First-principles data

We ran HSE06 on r2SCAN+rVV10 geometries on antipolar orthorhombic Pbca HfO2 with cation fractions of 3.12% scandium and 3.12% tantalum (0 GPa, Hf30ScTaO64 quasirandom supercell, single configuration) (remark: not checked against measurements) and found that its energy relative to the polar Pca21 phase is -13.0 meV per formula unit.
We ran DFT (LDA) on Ti:Hf0.5Zr0.5O2 in the antipolar Pbca phase, 18.8 cation% Ti (0 GPa, Hf13Zr13Ti6O64 quasirandom supercell, single configuration) (remark: not checked against measurements) and found that its energy relative to the polar Pca21 phase is -10.2 meV per formula unit.
We ran DFT (r2SCAN) on cation-anion co-doped m-HfO2 (P21/c), Sc on 6.25% of cation sites, F on 3.12% of anion sites (0 GPa, Hf30Sc2O62F2 quasirandom supercell, single configuration) (remark: not checked against measurements) and found that its energy relative to the polar Pca21 phase is -60.0 meV per formula unit.
We ran DFT (LDA) on monoclinic (P21/c) HfO2 with Gd on 12.5% and Ge on 6.25% of cation sites and compensating vacancies on 3.12% of O sites (0 GPa, Hf26Gd4Ge2O62 quasirandom supercell, single configuration) (remark: not checked against measurements; a more distorted form of the stress-free monoclinic phase is lower) and found that its energy relative to the polar Pca21 phase is -5.5 meV per formula unit.
We ran DFT (LDA) on O-deficient, Lu-doped monoclinic HfO2 (P21/c), 6.25% of cation sites holding Lu and 1.56% of O sites empty for charge neutrality (0 GPa, Hf30Lu2O63 quasirandom supercell, single configuration) (remark: not checked against measurements) and found that its energy relative to the polar Pca21 phase is -43.6 meV per formula unit.
We ran DFT (LDA) on P42/nmc HfO2 containing 6.25 cation% Al, 3.12 cation% Ce and compensating vacancies on 1.56% of O sites (0 GPa, Hf29Al2CeO63 quasirandom supercell, single configuration) (remark: the same calculation in r2SCAN+rVV10 missed its lab check; the tetragonal cell is distorted, and is tetragonal only on average) and found that its energy relative to the polar Pca21 phase is -2.9 meV per formula unit.
We ran DFT (LDA) on tetragonal (P42/nmc) ZrO2 with In on 3.12% of the cation sites and Ta on 3.12% of the cation sites (stress-free, one quasi-random Zr30InTaO64 cell) (remark: the same calculation in r2SCAN+rVV10 missed its lab check) and found that its energy relative to the polar Pca21 phase is 15.2 meV per formula unit.
We ran DFT (LDA) on antipolar orthorhombic Pbca HfO2 with cation fractions of 6.25% scandium and 6.25% niobium (0 GPa, Hf28Sc2Nb2O64 quasirandom supercell, single configuration) (remark: not checked against measurements) and found that its energy relative to the polar Pca21 phase is -16.3 meV per formula unit.